Calculated properties

r²SCAN+rVV10 gives C2H6 adsorbed on amorphous HfO2 with 6.7 OH per nm² (coverage 0.84 per nm², intact) (remark: one small patch, and a learned potential made the glass) a d_min(H_ads···Hf_surf), nonbonded of 3.18 Å, a largest adsorption-induced change in C-H bond length of 0.005 Å and a largest change in C-C bond length on adsorption of 0.002 Å.